First-principles data

WC predicts that the Zr-Ti-Pt-Pd compound ZrTi$_{3}$Pt$_{4}$Pd$_{8}$ (I4/mmm) (remark: doubtful: it includes the strain energy of another functional's geometry) has a ΔH$_{mix}$ relative to ZrPtPd$_{2}$ (P4/mmm) and TiPtPd$_{2}$ (P4/mmm) of 4.082 meV atom⁻¹.
r2SCAN+D3(BJ) predicts that AgZn$_{2}$GaSe$_{4}$ (silver zinc gallium selenide) (Fmm2) has a reciprocal of the direction-averaged inverse hole effective mass of 0.305 mₑ.
rev-vdW-DF2 gives the (11-20) surface of Hf4C2SiGe (P-6m2) (8.1 Å film) a DOS near E$_{F}$ (about ±0.2 eV) of 0.523 states/eV per atom.
PBEsol gives the (010) surface of Zr2TiN (Immm) (8.1 Å film) a DOS near E$_{F}$ (about ±0.2 eV) of 0.891 states/eV per atom.
HSE06 predicts that a (110)-oriented FrAt surface (Pm-3m) (film 9.9 angstroms in thickness) has an E$_{surf}$ of 0.10 J/m².
r2SCAN predicts that a (001) film of Zr3Sn (about 10 Å thick, with Pb for the outermost Sn) has an electron work function of 4.08 eV.
HSE06 gives a (10-11)-oriented surface of Y-Ir-Pd compound Y$_{4}$Ir$_{2}$Pd (R-3m) (film 4.1 angstroms in thickness) an electron work function of 2.32 eV.
LDA gives the (11-20) surface of Sc3Zr (P-6m2) (8.1 Å film) an electron work function of 3.23 eV.
optB88-vdW predicts that a (010)-oriented surface of Sc$_{3}$Hf$_{2}$ZrN$_{6}$ (scandium hafnium zirconium nitride) (C2/m) (film 14.3 angstroms in thickness) (remark: doubtful: it includes the strain energy of another functional's geometry) has an E$_{surf}$ of 3.27 J/m².
PBEsol predicts that the (10-10) surface of LaNi2Ga (P63/mmc) (10.8 Å film) (remark: doubtful) has a DOS near E$_{F}$ (about ±0.2 eV) of 0.730 states/eV per atom.
PBEsol gives a neutral vacancy on the Ti sublattice in ZrTiN$_{2}$ (zirconium titanium nitride) (P-3m1) (32 atoms per supercell) a DOS near E$_{F}$ (about ±0.4 eV) of 0.327 states/eV per atom.
r2SCAN+rVV10 predicts that a 2D sheet of W$_{2}$SnS$_{5}$Te (Cm) (2-layer slab) has an average nearest-neighbor distance of 2.467 angstrom, a thickness t measured between outermost atomic centres of 9.857 angstrom and a mean interlayer distance of 6.338 angstrom.
rev-vdW-DF2 predicts that substitutional Hf on the La site in LaPd$_{2}$Sb$_{2}$ (lanthanum palladium antimonide) (Cmme) (on 1 of 6 sublattice sites) (remark: doubtful: it includes the strain energy of another functional's geometry) has a ΔE$_{sub}$ of 3.28 eV.
HSE06 predicts that a (100)-oriented surface of Na$_{4}$GaI$_{5}$ (sodium gallium iodide) (C2/m) (film 19.7 angstroms in thickness) has an average nearest-neighbor distance of 3.116 angstrom, an extent of the slab's atomic coordinates along the surface normal of 18.60 angstrom and a minimum nearest-neighbour distance of 2.928 angstrom.
r2SCAN+D3(BJ) predicts that substitutional Ga on the Pt site (site 1 of 2) in SnPt$_{3}$Se$_{8}$ (tin platinum selenide) (C2/m) (on 1 of 6 sublattice sites) has a ΔE$_{sub}$ of 0.13 eV.
r2SCAN+SOC gives a neutral Ga interstitial in Ga3Al5As8 (Cm) (64-atom cell, from the pure elements) (remark: doubtful: it includes the strain energy of another functional's geometry) an E$_{f}$ of 3.23 eV.
PBEsol gives substitutional Y on the Zr site in Zr-Ga-Bi compound Zr$_{6}$GaBi (Pm-3) (on 1 of 24 sublattice sites) a DOS near E$_{F}$ (about ±0.4 eV) of 1.188 states/eV per atom.
PBEsol predicts that a neutral vacancy on the Pd sublattice (next to 8 Pd and 4 Sn) in Cr-Pd-Sn compound CrPd$_{6}$Sn (P4/mmm) (32 atoms per supercell) has a DOS near E$_{F}$ (about ±0.4 eV) of 0.911 states/eV per atom, a spin polarisation near the Fermi level of 46.91 %, a total magnetization of the cell of 11.44 Bohr magnetons and a largest single-site spin moment (m$_{max}$) of 2.911 Bohr magnetons.
PBEsol gives the (110) surface of Hf2Zr2TiN5 (I4mm) (9.0 Å film) a DOS near E$_{F}$ (about ±0.2 eV) of 0.427 states/eV per atom.
vdW-DF-cx predicts that CaLa2CBi (P4/mmm) has a DOS near E$_{F}$ (about ±0.4 eV) of 0.543 states/eV per atom.
PBEsol gives a (010)-oriented In$_{5}$Cl$_{3}$I$_{2}$ surface (C2/m) (film 9.5 angstroms in thickness) an E$_{surf}$ of 0.10 J/m².
MS1 gives substitutional Mn on the Ag site in NaAg$_{3}$TiTe$_{4}$ (sodium silver titanium telluride) (P-43m) (on 1 of 12 sublattice sites) (remark: doubtful: it includes the strain energy of another functional's geometry) a ΔE$_{sub}$ of 0.14 eV.
r2SCAN predicts that substitutional Hf on the Sr site in Sr-Pd-Zn-Ga compound SrPdZnGa (R3m) (on 1 of 8 sublattice sites) has a ΔE$_{sub}$ of 1.81 eV.
N12 gives substitutional Re on the Ga site in hexagonal GaS (on 1 of 16 sublattice sites) (remark: doubtful: it includes the strain energy of another functional's geometry) a ΔE$_{sub}$ of 3.90 eV.
PBEsol gives V$_{2}$Fe$_{3}$S$_{4}$ (vanadium iron sulfide) (Cm) a net magnetic moment μ of 0.40 μB per atom.
r2SCAN+rVV10 predicts that a (10-10)-oriented surface of MnNiSe$_{2}$ (manganese nickel selenide) (P-3m1) (film 12.6 angstroms in thickness) (remark: doubtful: it includes the strain energy of another functional's geometry) has an E$_{surf}$ of 0.73 J/m².
mTASK predicts that Na$_{2}$CuCl$_{3}$ (sodium copper chloride) (I4/mmm) has a calculated bandgap of 2.95 eV.
N12 predicts that In$_{5}$GaAsPSb$_{4}$ (Cm) has a ΔH$_{mix}$ relative to In$_{5}$GaAs$_{2}$Sb$_{4}$ (Cm) and In$_{5}$GaP$_{2}$Sb$_{4}$ (Cm) of -0.149 meV atom⁻¹.
r2SCAN predicts that BaPt$_{4}$Si$_{4}$ (barium platinum silicide) (I4/m) has a lattice parameter along the a axis of 8.506 angstrom and a lattice constant c of 4.603 angstrom.
r2SCAN predicts that substitutional Hg on the Zn site in Sr-Pt-Cu-Zn compound SrPtCuZn (R3m) (on 1 of 8 sublattice sites) (remark: doubtful) has a DOS near E$_{F}$ (about ±0.4 eV) of 0.348 states/eV per atom.
PBEsol predicts that Y$_{3}$Cu$_{4}$Si$_{2}$Ge$_{2}$ (Cm) has a V/N of 16.7 Å³ per atom.
BEEF-vdW gives NbMnRu2 (C2/m) a DOS near E$_{F}$ (about ±0.4 eV) of 0.661 states/eV per atom, a spin polarisation near the Fermi level of 28.65 % and a largest single-site spin moment (m$_{max}$) of 3.284 Bohr magnetons.